Computed values

YPtSb(100) [F-43m] covered by Sr4As2O(001) [I4/mmm]
functional: r2SCAN+rVV10 with HSE06 band edges
valence band offset Ev(film) − Ev(substrate): -1.61 eV
conduction band offset Ec(film) − Ec(substrate): -0.50 eV

CuCl(100) [F-43m] covered by Ga2AsP(001) [P-4m2] [zincblende (100)], lattice match 2
functional: r2SCAN+rVV10
remark: not checked against measurements
valence band offset Ev(film) − Ev(substrate): -0.68 eV
conduction band offset Ec(film) − Ec(substrate): -0.18 eV

GaP(110) [F-43m] covered by BN(0001) [P63/mmc]
functional: r2SCAN+rVV10 with HSE06 band edges
valence band offset Ev(film) − Ev(substrate): -1.30 eV
conduction band offset Ec(film) − Ec(substrate): 2.01 eV

K3As(10-11) [P63/mmc] covered by BaMoO4(001) [I41/a]
functional: r2SCAN+rVV10 with HSE06 band edges
valence band offset Ev(film) − Ev(substrate): -4.69 eV
conduction band offset Ec(film) − Ec(substrate): 0.10 eV

GdScO3(001) [Pnma] covered by InSb(110) [F-43m]
functional: r2SCAN+rVV10 with HSE06 band edges
remark: 4f levels left out
valence band offset Ev(film) − Ev(substrate): 2.89 eV
conduction band offset Ec(film) − Ec(substrate): -3.30 eV

GeO2(110) [P42/mnm] covered by ZrS2(0001) [P-3m1]
functional: r2SCAN+rVV10 with HSE06 band edges
valence band offset Ev(film) − Ev(substrate): 2.45 eV
conduction band offset Ec(film) − Ec(substrate): 0.37 eV

NaHF2(01-12) [R-3m] covered by BN(0001) [P63/mmc]
functional: r2SCAN+rVV10 with HSE06 band edges
valence band offset Ev(film) − Ev(substrate): 2.95 eV
conduction band offset Ec(film) − Ec(substrate): -0.95 eV

CdSe(10-10) [P63mc] covered by SiS2(110) [Ibam]
functional: r2SCAN+rVV10 with HSE06 band edges
valence band offset Ev(film) − Ev(substrate): -0.85 eV
conduction band offset Ec(film) − Ec(substrate): 1.57 eV

InN(11-20) [P63mc] covered by Li3TaO4(001) [C2/c]
functional: r2SCAN+rVV10 with HSE06 band edges
valence band offset Ev(film) − Ev(substrate): -1.89 eV
conduction band offset Ec(film) − Ec(substrate): 3.58 eV

GaSb(110) [F-43m] covered by ZnTe(110) [F-43m]
functional: HSE
valence band offset Ev(film) − Ev(substrate): -0.75 eV
lab value: the interface of GaSb with ZnTe: valence band offset = 0.34 eV (in size, crystalline ZnTe on GaSb(110), photoemission)

Gd3BiO3(100) [C2/m] covered by GaP(100) [F-43m]
functional: r2SCAN+rVV10 with HSE06 band edges
remark: 4f levels left out
valence band offset Ev(film) − Ev(substrate): -1.77 eV
conduction band offset Ec(film) − Ec(substrate): -0.18 eV

GaS(0001) [P63/mmc] covered by K2O(110) [Fm-3m]
functional: r2SCAN+rVV10 with HSE06 band edges
valence band offset Ev(film) − Ev(substrate): 1.46 eV
conduction band offset Ec(film) − Ec(substrate): 2.39 eV

P-4m2 AlInAs2(112) [zincblende (110)] on F-43m InAs(110), fit 2
functional: r2SCAN+rVV10
remark: not checked against measurements
valence band offset Ev(film) − Ev(substrate): -0.21 eV
conduction band offset Ec(film) − Ec(substrate): 0.89 eV

ThOTe(001) [P4/nmm] covered by CdAs2O6(10-12) [P-31m]
functional: r2SCAN+rVV10 with HSE06 band edges
valence band offset Ev(film) − Ev(substrate): -3.57 eV
conduction band offset Ec(film) − Ec(substrate): 0.11 eV

InGaSb2(112) [P-4m2] [zincblende (110)] covered by AgInTe2(110) [I-42d], lattice match 2
functional: r2SCAN+rVV10
remark: not checked against measurements
valence band offset Ev(film) − Ev(substrate): -0.41 eV
conduction band offset Ec(film) − Ec(substrate): 0.12 eV

Ta3N5(110) [Cmcm] covered by Cu2ZnSnS4(100) [I-4]
functional: r2SCAN+rVV10 with HSE06 band edges
valence band offset Ev(film) − Ev(substrate): 1.28 eV
conduction band offset Ec(film) − Ec(substrate): 0.37 eV

CuInS2(110) [I-42d] covered by CuAlSe2(110) [I-42d], lattice match 2
functional: r2SCAN+rVV10 with dielectric-dependent hybrid r2SCAN band edges
valence band offset Ev(film) − Ev(substrate): -0.13 eV

ZnSe(110) [F-43m] covered by RuSb2(110) [Pnnm]
functional: r2SCAN+rVV10 with HSE06 band edges
valence band offset Ev(film) − Ev(substrate): 0.78 eV
conduction band offset Ec(film) − Ec(substrate): -1.04 eV

AlInP2(100) [P-4m2] [zincblende (110)] covered by ZnSiAs2(110) [I-42d], lattice match 2
functional: r2SCAN+rVV10 with dielectric-dependent hybrid r2SCAN band edges
remark: not checked against measurements
valence band offset Ev(film) − Ev(substrate): 0.59 eV
conduction band offset Ec(film) − Ec(substrate): -0.01 eV

ThNiSn(110) [F-43m] covered by Gd3BiO3(100) [C2/m]
functional: r2SCAN+rVV10 with HSE06 band edges
remark: 4f levels left out
valence band offset Ev(film) − Ev(substrate): 0.70 eV
conduction band offset Ec(film) − Ec(substrate): 1.09 eV

MoTe2(0001) [P63/mmc] covered by Sr2PdO3(001) [Immm]
functional: r2SCAN+rVV10 with HSE06 band edges
valence band offset Ev(film) − Ev(substrate): 0.16 eV
conduction band offset Ec(film) − Ec(substrate): 0.99 eV

RbNdS2(0001) [R-3m] covered by Al2O3(0001) [R-3c]
functional: r2SCAN+rVV10 with HSE06 band edges
remark: 4f levels left out
valence band offset Ev(film) − Ev(substrate): -2.67 eV
conduction band offset Ec(film) − Ec(substrate): 2.45 eV

CaCN2(01-12) [R-3m] covered by SnO2(100) [P42/mnm]
functional: r2SCAN+rVV10 with HSE06 band edges
valence band offset Ev(film) − Ev(substrate): -2.06 eV
conduction band offset Ec(film) − Ec(substrate): -4.07 eV

MgO(100) [Fm-3m] covered by Y2O3(110) [Ia-3]
functional: r2SCAN+rVV10 with HSE06 band edges
valence band offset Ev(film) − Ev(substrate): -0.06 eV
conduction band offset Ec(film) − Ec(substrate): -1.07 eV

SiGe(110) [F-43m] covered by BeTe(110) [F-43m]
functional: r2SCAN+rVV10 with HSE06 band edges
remark: not checked against measurements
valence band offset Ev(film) − Ev(substrate): -0.80 eV
conduction band offset Ec(film) − Ec(substrate): 0.58 eV

ZnSnP2(110) [I-42d] covered by SiC2N4(110) [Pn-3m]
functional: r2SCAN+rVV10 with HSE06 band edges
valence band offset Ev(film) − Ev(substrate): -1.65 eV
conduction band offset Ec(film) − Ec(substrate): 2.20 eV

I41/a BaMoO4(112) on P63/mmc MnTe(0001)
functional: r2SCAN+rVV10 with HSE06 band edges
valence band offset Ev(film) − Ev(substrate): -3.63 eV
conduction band offset Ec(film) − Ec(substrate): 0.83 eV

AgAlS2(103) [I-42d] covered by CuAlSe2(103) [I-42d], lattice match 2
functional: HSE
remark: not checked against measurements
valence band offset Ev(film) − Ev(substrate): 1.08 eV
conduction band offset Ec(film) − Ec(substrate): 0.20 eV

AgGaTe2(110) [I-42d] covered by AgAlTe2(110) [I-42d]
functional: HSE
remark: not checked against measurements
valence band offset Ev(film) − Ev(substrate): -0.25 eV
conduction band offset Ec(film) − Ec(substrate): 0.65 eV

AlTaO4(001) [Pbcn] covered by GeS(100) [Pnma]
functional: r2SCAN+rVV10 with HSE06 band edges
valence band offset Ev(film) − Ev(substrate): 3.83 eV
conduction band offset Ec(film) − Ec(substrate): 0.54 eV

F-43m ZnS(110) on I4/mmm Tb2O2Te(101)
functional: r2SCAN+rVV10 with HSE06 band edges
remark: 4f levels left out
valence band offset Ev(film) − Ev(substrate): -1.40 eV
conduction band offset Ec(film) − Ec(substrate): 0.24 eV

ZnGeP2(100) [I-42d] covered by ZnS(100) [F-43m], lattice match 2
functional: r2SCAN+rVV10
remark: not checked against measurements
valence band offset Ev(film) − Ev(substrate): -0.62 eV
conduction band offset Ec(film) − Ec(substrate): 0.69 eV